r2SCAN+U gives V$_2$(PO$_4$)F (I4$_1$/amd, No. 141) a calculated least direct gap of 3.12 eV.
HSE06 predicts that SrCdHf$_2$O$_6$ (Pmn2$_1$, No. 31) has a calculated least direct gap of 4.69 eV and a calculated band gap with spin-orbit coupling of 4.63 eV.
HSE06 gives W$_5$O$_2$N$_6$ (P6$_3$mc, No. 186) a calculated least direct gap of 0.34 eV, a density of 11.84 g/cm³ and an energy above competing phases of -17 meV/atom.
HSE06 predicts that CoBO$_3$ (R-3c, No. 167) has a calculated least direct gap of 3.34 eV.
HSEsol predicts that Ag$_2$CdSnTe$_2$Se$_2$ (Fmm2, No. 42) has a calculated least direct gap of 0.38 eV, a density of 5.99 g/cm³ and an energy above competing phases of 16 meV/atom.
r2SCAN gives Ba$_3$MgTe$_4$ (P2$_1$/m, No. 11) a calculated least direct gap of 1.87 eV.
r2SCAN predicts that Ca2Y2O5 (C2/m) has a calculated least direct gap of 4.64 eV.
r2SCAN+U gives NbV2O6 (Pca21) a calculated least direct gap of 0.69 eV.
HSE06 predicts that CrRuO4 (I41md) has a calculated least direct gap of 0.39 eV and a density of 5.99 g/cm³.
HSE06 predicts that CoRhO$_3$ (R3c, No. 161) has a calculated least direct gap of 2.51 eV.
r2SCAN+U gives CrSbO$_3$ (Pnma, No. 62) a calculated least direct gap of 1.78 eV.
r2SCAN predicts that Ba2InF7 (C2/c) has a calculated least direct gap of 6.26 eV.
HSE06 gives calcium magnesium dioxide (Pmmn, No. 59) a calculated least direct gap of 5.95 eV.
r2SCANh predicts that AgSbTeO$_6$ (P-31c, No. 163) has a calculated least direct gap of 1.73 eV, a calculated band gap with spin-orbit coupling of 1.69 eV, a density of 6.08 g/cm³ and an energy above competing phases of -18 meV/atom.
r2SCAN gives Ca2CuZn2N3 (C2/m) (no spin) a calculated least direct gap of 0.39 eV.
HSE06 predicts that corundum diiridium trioxide has a calculated least direct gap of 2.77 eV.
HSEsol gives cadmium(II) telluride (Pbca, No. 61) a calculated least direct gap of 1.65 eV, a density of 5.58 g/cm³ and an energy above competing phases of 49 meV/atom. Experimentally, CdTe (F-43m) has a band gap of 1.5 eV (bulk) and a density of 5.85 g/cm³ (polycrystal, hot-pressed).
HSE06 predicts that B (Pnnm) has a calculated least direct gap of 2.39 eV. Experimentally, B (Pnnm) has a band gap of 2.1 eV (γ (orthorhombic)).
r2SCAN+rVV10 predicts that In2SiTe5 (P21) has a calculated least direct gap of 1.25 eV.
HSE06 gives Y$_8$MnFe$_4$Sc$_3$O$_{24}$ (Cc, No. 9) a calculated least direct gap of 2.85 eV and a calculated band gap with spin-orbit coupling of 2.81 eV.
r2SCANh gives Pb5(PO4)2(P2O7) (R-3m) a calculated least direct gap of 4.63 eV, a density of 6.81 g/cm³ and an energy above competing phases of 93 meV/atom.
r2SCAN predicts that Al$_2$MoO$_6$ (P2$_1$/c, No. 14) has a calculated least direct gap of 1.86 eV.
r2SCAN+U gives Cu$_4$VO$_4$ (P2$_1$/m, No. 11) a calculated least direct gap of 0.43 eV.
r2SCAN+rVV10 gives Sn$_2$Se$_7$ (P-31m, No. 162) a calculated least direct gap of 1.38 eV.